We ran r2SCAN on Ir (fcc) sigma-3 (112)[1-10] symmetric tilt grain boundary containing S (preferred interstitial site, areal solute density 1/0.72 nm⁻²) (remark: this method missed its lab check) and found that its E_seg relative to a substitutional site in bulk Ir (negative if bound) is -0.46 eV.